DFT results

Task: estimate the PBE0-D3(BJ) on r2SCAN+rVV10 geometries result for one H2 molecule in amorphous SiO2 containing one OH for every six silicon atoms (simulated as Si36O75H6) (remark: not checked against measurements; the glass is a bond-switching model).
Answer: barrier to permeation (highest point of the easiest path through the glass, relative to the free gas, median over 5 cells) 0.29 eV and barrier to diffusion (highest point of the easiest path through the glass, relative to the lowest site, median over 5 cells) 0.45 eV

Q: What does r2SCAN+rVV10 give for a gain peak (mostly the bend of CH bonded to two C and Hf) in the infrared difference spectrum (after less before, reacting groups only, field normal to the surface, 20 cm-1 line width) of the step O-H* + Hf(MeCp)2Me(OMe) → O-Hf(MeCp)2(OMe)* + CH4 on low-cristobalite SiO2(101) (single-silanol coverage: 4.9 nm⁻²) (simulation cell of 1.6 nm²) (remark: not checked against measurements; the product may have lower forms)?
A: The infrared intensity gained (per cell, as that of one line of the same height) is 2.5 km/mol.

Task: estimate the PBEsol result for Cr migration along the Σ9 (221)[1-10] symmetrical tilt grain boundary in fcc Au (remark: the same calculation in r2SCAN missed its lab check).
Answer: energy of the substitutional Cr above the most stable state of Cr there 0.00 eV, energy of the pair of substitutional Cr and a vacancy on Au sites above the most stable state of Cr there 0.59 eV and energy of the Cr interstitial or interstitialcy above the most stable state of Cr there 0.89 eV

Q: What does PBEsol on r2SCAN+rVV10 geometries give for a free-standing (010) slab of nonpolar orthorhombic (Pbcn) HfO2 with 8 cation layers (clean slab, indexed to a 4.9 × 5.7 × 5.2 Å bulk cell) (remark: not checked against measurements)?
A: The surface energy (mean of both faces) is 1.4 J/m2, the energy relative to the bulk monoclinic (P21/c) phase is 415.5 meV per cation, the energy of the crystal that it was cut from relative to the bulk monoclinic (P21/c) phase is 133.1 meV per cation and the magnitude of the difference between its faces' vacuum levels is 0.00 eV.

Q: What does transition-state theory on optB88-vdW//r2SCAN+rVV10 give for the reaction [C4H7O]* + Ru(tmm)(CO)3 → [C4H7O]Ru(tmm)(CO)2* + CO (Ru(tmm)(CO)3 = tricarbonyl(trimethylenemethane)ruthenium) at a full inhibitor layer of butanal (bound by butanal → C4H7O* + ½ H2; 5.9 per nm²) on bare (110) face of molybdenum (1.54 nm² periodic slab, gas held at 10 Pa) (remark: not checked against measurements; a structure isn't fully relaxed; from a constrained structure, not a true saddle; the final products' energy is unknown; with estimated vibrations)?
A: The log10 of the net rate per site in s⁻¹, ignoring competing reactions (150 °C) is -53.3, the log10 of the net rate per site in s⁻¹, ignoring competing reactions (250 °C) is -43.7 and the log10 of the net rate per site in s⁻¹, ignoring competing reactions (350 °C) is -37.2.

Task: estimate the r2SCAN + transition-state theory with r2SCAN vibrations result for Al8Mo3 (C2/m, No. 12) (0.2 at.% excess Al, monoclinic angle β = 101°) (remark: this method missed its lab check on diffusion in compounds; a lower path may exist; uses lower magnetic states in which it wasn't relaxed).
Answer: Arrhenius activation energy at 300 °C of the net-transport (not tracer) diffusivity of whole formula units (along b) 4.12 eV, log10 of the net-transport (not tracer) diffusivity of whole formula units in cm²/s at 100 °C (along b) -57.3, log10 of the net-transport (not tracer) diffusivity of whole formula units in cm²/s at 300 °C (along b) -37.9, log10 of the net-transport (not tracer) diffusivity of whole formula units in cm²/s at 400 °C (along b) -32.5, prefactor of the net-transport (not tracer) diffusivity of whole formula units (along b) 0.02 cm²/s and activation volume of the net-transport (not tracer) diffusivity of whole formula units (along b) 0.76 atomic volumes

Q: What does r2SCAN+rVV10 give for a substrate-free Hf0.5Zr0.5O2 film 8 cation layers thick, cut parallel to the (-101) plane of the monoclinic P21/c crystal (layered Hf/Zr ordering, 5 adsorbed H2O per face, 35 Å² surface cell) (remark: not checked against measurements)?
A: The effective coordination number in cation layer 1 (counted from the surface, mean of both faces) is 6.7, the effective coordination number in cation layer 2 (counted from the surface, mean of both faces) is 6.8, the effective coordination number in cation layer 3 (counted from the surface, mean of both faces) is 6.7 and the effective coordination number in cation layer 4 (counted from the surface, mean of both faces) is 6.8.

Q: What does a collision-limit estimate on CCSD(T)//PBE0-D3(BJ) give for the gas-phase reaction SiH2F2 → SiH2F + F (remark: not checked against measurements)?
A: The log10 of an upper bound on the high-pressure rate constant in s⁻¹ (200 °C) is -55.7, the log10 of an upper bound on the high-pressure rate constant in s⁻¹ (300 °C) is -42.9 and the log10 of an upper bound on the high-pressure rate constant in s⁻¹ (400 °C) is -33.9.

Task: estimate the LDA on r2SCAN+rVV10 geometries result for an unsupported 6-cation-layer (001) slab cleaved from ferroelectric o-ZrO2 (Pca21) (polar direction [001], HF taken up on top and bottom (1 each per 27 Å² cell), faces identified by the polarization of the freshly cut slab) (remark: not checked against measurements).
Answer: energy of the crystal that it was cut from relative to the bulk monoclinic (P21/c) phase 40.1 meV per cation

Q: What does harmonic transition-state theory on RPBE//rev-vdW-DF2 give for the reaction PF2* → PF* + F* on Al/Ir-terminated IrAl(110) (remark: an adsorbate has partly split; the saddle has no imaginary mode on a rigid slab; an earlier saddle may be higher)?
A: The log10 of the backward rate constant in s⁻¹ (300 °C, per site at unit coverages) is 9.5.

Q: What does HSE06 on r2SCAN geometries give for an O atom (bonded to 2 In and 1 Ga at 1.80 to 2.19 Å) in melt-quenched amorphous InGaZnO4 (quench rate 270 K/ps) (pristine, quenched model 5) (remark: such values missed their lab check; a learned potential made the glass)?
A: The quadrupole coupling C_Q of ¹⁷O is 4.30 MHz.

Q: What does PBE0-D3(BJ)/SMD//B3LYP-D4 with 12 explicit outer waters give for [Ru(H2O)6]³⁺(aq) + C7H3NO4²⁻(aq) ⇌ [Ru(C7H3NO4)(H2O)3]⁺(aq) + 3 H2O (ligand, in any protonation state: dipicolinate) (remark: the same calculation in ωB97M-V/SMD missed its lab check; the method's mean absolute error on like measurements is 2.2 log units; a structure keeps a stray imaginary mode)?
A: The log10 of the binding constant at 25 °C is 21.1.

Task: estimate the HSE06-D3(BJ)//r2SCAN+rVV10 result for the reaction SiHCl3(g) → SiHCl2* + Cl* (dissociative adsorption; the two halves go to the two atoms of one dimer) at whichever two nearby dimer atoms give the lowest path (bare Ge and bare Ge) on clean 2-layer Ge/Si(001)-2×1 (surface supercell of 2.36 nm²) (remark: r2SCAN+rVV10 missed its lab check on barriers).
Answer: activation barrier (from the adsorbed state) 0.41 eV, transition-state energy (relative to the separated reactants) -0.14 eV, reverse barrier 1.71 eV and overall barrier (largest rise from any state to a later one) 0.41 eV

Task: estimate the r2SCAN result for the vanadium interstitial in 4H-silicon carbide (in the lowest-lying minimum on its diffusion path) (remark: not checked against measurements).
Answer: relaxation volume (charge +2, Fermi level at the valence band top) 10.5 Å³ and relaxation volume (charge +2, Fermi level at the conduction band bottom) 11.3 Å³

Q: What does HSE06 on r2SCAN geometries give for interstitial hydrogen at an IDB*-type inversion domain boundary on the (10-10) plane of GaN (gallium nitride) (P63mc, No. 186) (q = +1) (remark: not checked against measurements)?
A: The segregation energy (on the lowest site in the fault, negative if bound) is -0.544 eV.

Q: What does HSE06 give for Fe_{Al} in corundum (alumina) (charge +2, spin 3/2, about C3 symmetry, nucleus: Al with 6 O at 1.85 to 1.95 Å, 3.3 Å from the atom with the most spin, mean of 3 alike)?
A: The quadrupole coupling eQVzz/h of ²⁷Al is 3.72 MHz, the field-gradient asymmetry η is 0.65, the net spin on the atom (in its Voronoi cell) is 0.003 electrons, the net p spin on the atom (in its PAW sphere) is 0.001 electrons and the net d spin on the atom (in its PAW sphere) is 0.001 electrons.

Task: estimate the RPBE on rescaled r2SCAN geometries result for an excess hydrogen atom in a-Ta4N5 (one structural model, bottleneck (highest saddle) of the easiest percolating pathway, distances to Ta: 1.72, 1.80, 2.00 Å, zero-point energy neglected) (remark: not checked against measurements; for H in metallic glasses such barriers are mostly above the measured ones; a learned potential made the glass).
Answer: activation energy of permeation (per atom, from H2 gas) 1.38 eV and activation energy of diffusion 1.54 eV

Task: estimate the scalar-relativistic CCSD(T) result for a neutral Mo atom interacting with a neutral Cs atom in vacuum (ΔE = E_pair − ΣE_atom, lowest electronic state identified) (remark: not checked against measurements; less sure, as one determinant describes the pair poorly).
Answer: interaction energy (2 Å apart) 5.421 eV, interaction energy (2.4 Å apart) 1.072 eV, interaction energy (2.6 Å apart) 0.286 eV, interaction energy (2.8 Å apart) -0.204 eV and interaction energy (3 Å apart) -0.511 eV

Q: What does PBEsol on rescaled r2SCAN geometries give for a freestanding 0.86-nm-thick (0001)-oriented thin film of Os (osmium) (P63/mmc, No. 194) (4 ML thick)?
A: The density of states at the Fermi level is 0.737 states/(eV atom).

Task: estimate the PBEsol result for Al_{In} in w-indium nitride (charge-neutral) (remark: the host's gap nearly or wholly closes in this functional).
Answer: on-site force constant of Al (softest direction) 15.9 eV/Å², on-site force constant of Al (intermediate direction) 16.0 eV/Å² and on-site force constant of Al (stiffest direction) 16.0 eV/Å²

Q: What does LAK on r2SCAN geometries give for a Zn atom (bonded to 5 O at 1.90 to 2.47 Å) in amorphous oxide with a metal composition of In:Ga:Zn = 2:2:1 (pristine, quenched model 6) (remark: such values missed their lab check; a learned potential made the glass; the sign means little, as η is near 1)?
A: The quadrupole coupling C_Q of ⁶⁷Zn is 31.6 MHz.

Task: estimate the harmonic transition-state theory on rev-vdW-DF2 result for the decomposition of AlH(CH3)2F* to Al(CH3)2F* + H* over aluminum-terminated RuAl(100) with preadsorbed fluorine (13.0 atoms/nm²) (A = 1.07 nm²) (remark: this method missed its lab check on clean surfaces' barriers; the layer rearranges into a higher form than its reference, and a lower one may exist; an adsorbed state may be short-lived; the surface itself rearranges; no saddle, and the path may rise further).
Answer: log10 of the backward rate constant in s⁻¹ (300 °C, per site at unit coverages) 12.7

Task: estimate the LDA result for P42/nmc ZrO2 containing 1.56% uncompensated V_O per O site (lattice-matched to the (001) plane of the polar phase at 0% biaxial strain, in its own lowest-energy orientation, Zr32O63 supercell) (remark: the same calculation in r2SCAN+rVV10 missed its lab check).
Answer: mean static permittivity (at fixed strain) 46.1, static permittivity normal to the film (at fixed strain, with its fourfold axis in the film's plane) 59.4, lowest principal static permittivity (at fixed strain) 19.6, middle principal static permittivity (at fixed strain) 59.0 and highest principal static permittivity (at fixed strain) 59.8

Q: What does LDA give for zinc blende AlN with Ca on 16.7% of the cation sites and Zr on 16.7% of the cation sites (stress-free, one quasi-random Al32Ca8Zr8N48 cell) (remark: not checked against measurements)?
A: The energy relative to the wurtzite phase is 73.6 meV per formula unit.